According to HISS, C26H26Br2N2Te3 (space group P-1) has a theoretical energy band gap of 1.40 eV.
At the GGA-PBEsol level, tetragonal Ag4 Bi1 Ni4 (space group I4/mmm) shows a theoretical energy band gap of 0.00 eV.